Q: What does HSE06 (partly with r²SCAN force constants) + T-matrix give for the point defect Co_Si in 4H-silicon carbide (4H, Si(h) site, charge state -2, 3 unpaired electrons) (remark: not checked against measurements; the defect's scattering is probably a little low; a charged defect's resonance can depend on the cell's size; leaves out scattering by the defect's spin or reorientation; from a small supercell, whose images affect the defect strongly)?
A: The ν_res, lowest resonant scattering frequency of phonons, sharp or broad, from phase shifts is 6.0 THz.